First-principles data

one-shot HSE06 on r2SCAN+rVV10 orbitals and geometries gives an unsupported (010) nanosheet comprising 4 cationic layers of orthorhombic Pca21-Hf0.5Zr0.5O2 (polar axis c, Hf and Zr in alternate planes, bare) (remark: not checked against measurements; the k-mesh can miss a band edge) a two-surface average ionization energy (IE) of 8.15 eV, an electron affinity E_vac − EC (avg. of both sides) of 2.81 eV and a calculated band-gap energy (counting any surface states) of 5.34 eV.
r2SCAN+rVV10 predicts that a freestanding ZrO2 membrane with (010) faces and 4 cation layers, derived from the centrosymmetric Pbcn polymorph (indexed on a 5.0 × 5.6 × 5.2 Å cell, bare) (remark: the same calculation in HSE06 missed its lab check; the Pbcn crystal isn't quite a minimum; it may have no barrier to the lower form; only metastable; the k-mesh can miss a band edge) has an ionisation energy from the bulk band edge (mean of both faces) of 5.19 eV.
one-shot HSE06 on r2SCAN+rVV10 orbitals and geometries predicts that an m-HfO2 (-101) slab in vacuum (P21/c, 8 cation layers) (2×1 cell, bare) (remark: not checked against measurements; the k-mesh can miss a band edge) has a two-surface average ionization energy (IE) of 7.65 eV, an electron affinity E_vac − EC (avg. of both sides) of 1.90 eV and a calculated band-gap energy (counting any surface states) of 5.74 eV.
one-shot HSE06 on r2SCAN+rVV10 orbitals and geometries predicts that a free-standing (010) film of 5 cation layers cut from θ (C2/m) Al2O3 (indexed on a 11.8 × 2.9 × 5.6 Å cell, bare) (remark: not checked against measurements; it may have no barrier to the lower form; only metastable; the k-mesh can miss a band edge) has an ionization energy of the surface with the higher vacuum level of 7.43 eV, a lower of the two faces' vacuum levels minus the valence band edge energy of 6.50 eV, an electron affinity (EA) at the higher-vacuum-level face of 3.50 eV, an electron affinity χ at the face with the lower vacuum level of 2.58 eV and a calculated band-gap energy (counting any surface states) of 3.93 eV.